Calculated properties

[PBE0-D3(BJ)//ωB97X-D3(BJ)] product complex of the gas-phase protolysis Pt(CH3)2(cod) + HCOOH → Pt(HCOO)(CH3)(cod) + CH4, singlet; cod: 1,5-cyclooctadiene (remark: not checked against measurements): H − H(separated reactants) at 298 K = -71.0 kJ mol⁻¹
[LAK on r2SCAN geometries] amorphous oxide with a metal composition of In:Ga:Zn = 5:1:3, Zn atom (bonded to 4 O; to 5 O without the defect; 3.55 Å from the defect) at interstitial H (charge -1; as H on metal; nearest metals Zn at 1.7 Å, In at 1.9 Å, In at 2.9 Å, Zn at 3.1 Å and In at 3.5 Å) (remark: such values missed their lab check; a learned potential made the glass; usually not the lowest form at this charge; includes a lasting rearrangement of the glass): ⁶⁷Zn quadrupole coupling C_Q (eQV_zz/h) = 34.6 MHz
[LDA] 6.25 cat% La-doped polar orthorhombic ZrO2 (Pca21) with charge-compensating vacancies on 1.56% of the oxygen sites and dopants sequentially filling neighboring cation layers perpendicular to the c axis, Zr30La2O63 cell at zero stress, most favorable ferroelectric switching path found without constraints in 32 formula units (remark: not checked against measurements): polarization reversal barrier = 19.1 meV per formula unit
[HSE06 (relaxed in HSE06)] interstitial O in amorphous In-Ga-Zn oxide (In:Ga:Zn = 5:1:6), at a site where it rests at charge 0 as a peroxide ion, with O bonded to Zn at 2.04 Å, In at 2.22 Å, and O bonded to In at 2.36 Å, In at 2.44 Å, In at 2.47 Å, Fermi level at the conduction band minimum, against ½O2 (remark: a learned potential made the glass; not checked against measurements, and a related check on crystals missed; one site in one model): defect formation energy E^f[X^q] for q = 0 = 0.79 eV
[PBE0-D3(BJ)//ωB97X-D3(BJ)] gas-phase dissociation ZnMe(Me-amd) → ZnMe + Me-amd, Me-amd: N,N'-dimethylacetamidinato (remark: not checked against measurements): bond strength (BDE, 0 K) = 3.52 eV
[HSE06] cubic yttrium oxide [Ia-3, No. 206], interstitial H (H_i), charge 0, spin 1/2, about C3 symmetry, nucleus: O with 4 Y at 2.26 to 2.32 Å and 1 H at 2.51 Å, 2.51 Å from the atom with the most spin, mean of 3 alike (remark: this charge is never the stable one): isotropic part of the ¹⁷O hyperfine tensor = -13.2 MHz, anisotropic part b of the ¹⁷O hyperfine interaction (A∥ = a_iso + 2b) = -8.56 MHz, ¹⁷O quadrupole coupling constant = -1.00 MHz, asymmetry parameter η = 0.52, Voronoi spin population of the atom = 0.048 electrons, s-orbital spin population in the atom's PAW sphere = 0.002 electrons
[ωB97M-V//ωB97X-D3(BJ)] gas-phase electron-impact dissociative ionization e + CFClBrI → CFClBr⁺ + I + 2e: minimum energy thermochemically required for the reaction at 0 K = 9.82 eV
[LAK on r2SCAN geometries] amorphous InGaZnO4 quenched at 3 K/ps, In atom (bonded to 6 O at 2.09 to 2.25 Å), pristine, quenched model 1 (remark: such values missed their lab check, which had only other elements; a learned potential made the glass): ¹¹⁵In C_Q = 190 MHz
[PBEsol on rescaled r2SCAN geometries] tetragonal copper dialuminide [I4/mcm, No. 140], isolated [001] nanowire with a diameter of 1.72 nm, made, wire stoichiometry Al52Cu26, 78 atoms in the 1D unit cell: Fermi-level DOS per atom = 0.441 states/(eV atom)
[ωB97X-D3(BJ)] RhCl(PF3) + HI → RhHClI(PF3) (gas phase, oxidative addition): Rh Hirshfeld charge (product) = 0.29 e
[PBEsol on r2SCAN+rVV10 geometries] Mg dopant on the Hf site at the 180° (010) domain wall in orthorhombic Pca2_1 Hf0.5Zr0.5O2, tetragonal pattern preserved, polar layers aligned, layered cation ordering alternating along c, charge state -2, defect at (0, 0, 0) in the nonpolar parent cell, one defect per 53 Å² of wall area, wall motion with O remaining inside its cation tetrahedron (remark: not checked against measurements): E_b of the pristine domain wall (same wall area) = 0.127 eV
[r2SCAN-D4//PBE0-D3(BJ)] the gas-phase reaction CH3N(CH3)CH2CHNCH3 → HN(CH3)2 + CH3NCCH2 (remark: not checked against measurements): ΔH_rxn at 298 K = 86.0 kJ mol⁻¹
[r²SCAN] amorphous In2O3, In atom (bonded to 6 O; 3.46 Å from the defect) at interstitial H (charge +1; as a hydroxyl; nearest metals In at 2.6 Å, In at 2.6 Å, In at 2.6 Å, In at 3.1 Å and In at 3.5 Å) (remark: not checked against measurements; a learned potential made the glass; without the cell's charged background, about 0.2 eV higher per unit of positive charge; with the core hole its sign may differ): initial-state chemical shift of the In 1s binding energy from its mean in the defect-free film = -0.01 eV, defect-induced initial-state shift in the In 1s binding energy of the same atom = -0.03 eV
[transition-state theory with Eckart tunneling on PW6B95-D3(BJ)//ωB97X-D3(BJ)] RhCl(CO)2 + N2H4 → Rh(NH2)2Cl(CO)2 (gas phase, oxidative addition) (remark: the same calculation in ωB97M-V missed its lab check on rates; spin-contaminated; may be far slower at low pressure; the pair may be trapped as a complex): log₁₀ of the rate coefficient in cm³ molecule⁻¹ s⁻¹ at 100 °C in the high-pressure limit = -23.5, log₁₀ of the rate coefficient in cm³ molecule⁻¹ s⁻¹ at 200 °C in the high-pressure limit = -21.6, log₁₀ of the rate coefficient in cm³ molecule⁻¹ s⁻¹ at 300 °C in the high-pressure limit = -20.3, log₁₀ of the rate coefficient in cm³ molecule⁻¹ s⁻¹ at 400 °C in the high-pressure limit = -19.4
[r2SCAN on r2SCAN+rVV10 geometries] unsupported 6-cation-layer HfO2 (-111) slab cleaved from the monoclinic P21/c phase, bare, doped with 1 Ta for Hf and 1 N for O per 44 Å² cell, dopants in the second cation layer (remark: the same calculation in r2SCAN+rVV10 missed its lab check): segregation energy from the film's middle (negative if favorable) = -0.219 eV per Ta
[r2SCAN+rVV10] porous OSG (SiCOH) network of composition Si27C18O45H54 with three Si atoms for every two methyl groups, reaction Si-CH3 + HCl → Si-Cl + CH4 of one molecule with one Si-CH3 bond, at one 1.84 Å bond picked for a low product, with the attacked Si bonded to 3 O and 1 C, and the leaving C to 3 H and 1 Si at angles of 110°, 111° and 111° to the bond, with the molecule beside it, before it reacts (remark: the glass is a bond-switching model): r(Si_attacked–C_leaving) = 1.84 Å, Si–Cl distance (attacked atom to the molecule's Cl) = 4.49 Å, distance between the Cl of the molecule and the transferred H = 1.30 Å, distance between the leaving C and the transferred H = 5.11 Å
[transition-state theory on optB88-vdW//r2SCAN+rVV10] amorphous SiO2 surface with an OH density of 4.1 nm⁻², trimethylaluminium adsorbed on a full inhibitor layer of bis(dimethylamino)dimethylsilane (bound by SiMe2(NMe2)2 + H* → SiC4H12N* + C2H7N; 2.1 per nm²), 1.45 nm² supercell, gas pressure 10 Pa (remark: not checked against measurements; one patch of a glass that a learned potential made; the slab has a lower form; with estimated vibrations): log10(θ) at adsorption-desorption equilibrium for the intact molecule, 250 °C, reactions ignored = -2.6
[r2SCAN+rVV10] trimethyl(pyrrolidino)silane adsorbed on bare θ-TaN(0001), ending in Ta, molecular adsorbate, areal density 1.12 nm⁻² (remark: the surface is metastable, as it has a lower form; at best metastable, as a reacted form is lower in r2SCAN+rVV10): Bader net charge on the adsorbed molecule or its fragments = -0.22 e, adsorbate-induced work-function shift, Δφ = -1.99 eV
[RPBE on r2SCAN+rVV10 geometries] one Ga atom on free-standing pristine monolayer 1T-HfSe2 (remark: the same calculation in r2SCAN+rVV10 missed its lab check): depth of the deepest binding site below the free-atom energy (positive if bound) = 1.78 eV
[HSE06] PdSbSe [P213], r2SCAN structure: ρ₀λ product (constant mean free path approximation) = 27.8 ×10⁻¹⁶ Ω m²
[LAK] γ''-NbNi3 [I4/mmm], r2SCAN structure: specific Sharvin conductance, (001) plane = 0.498 ×10¹⁵ S/m², specific Sharvin conductance, (100) plane = 0.562 ×10¹⁵ S/m², specific Sharvin conductance, (110) plane = 0.614 ×10¹⁵ S/m², specific Sharvin conductance, (101) plane = 0.551 ×10¹⁵ S/m², specific Sharvin conductance, (111) plane = 0.599 ×10¹⁵ S/m²
[HSE06 on r2SCAN geometries] amorphous oxide with a metal composition of In:Ga:Zn = 10:1:1, In atom (bonded to 6 O; 3.43 Å from the defect) at an O vacancy (charge 0; the missing O was bonded to 2 In and 1 Zn; nearest metals In at 1.7 Å, In at 1.9 Å, Zn at 2.1 Å, In at 3.4 Å and In at 3.5 Å) (remark: such values missed their lab check, which had only other elements; a learned potential made the glass; it may ionize in a larger cell): ¹¹⁵In C_Q = -288 MHz
[scalar-relativistic CCSD(T)] system of two uncharged Kr atoms in free space, zero of energy at infinitely separated atoms, lowest electronic state obtained (remark: the same calculation in r2SCAN missed its lab check on noble gases' repulsion below 80 eV): pair interaction energy at an interatomic distance of 1.2 Å = 90.79 eV, pair interaction energy at an interatomic distance of 1.3 Å = 64.90 eV, pair interaction energy at an interatomic distance of 1.4 Å = 47.85 eV, pair interaction energy at an interatomic distance of 1.5 Å = 36.34 eV, pair interaction energy at an interatomic distance of 1.6 Å = 27.82 eV, pair interaction energy at an interatomic distance of 1.8 Å = 15.73 eV
[r2SCAN+rVV10] borophosphosilicate glass with three B and two P to 14 Si (modelled as Si28B6P4O75), reaction P-O + HF → P-F + H-O of one molecule with one P-O bond, at one 1.57 Å bond picked for a low transition state and for a low product, with the attacked P bonded to 4 O, and the leaving O to 1 P and 1 Si at an angle of 151° to the bond, with the molecule beside it, before it reacts (remark: the glass is a bond-switching model): Bader atomic charge Q of the attacked phosphorus centre = 3.80 e, net Bader charge on the departing O = -1.59 e, Bader charge on the F atom of the molecule = -0.80 e, Bader charge on the transferred H atom = 0.75 e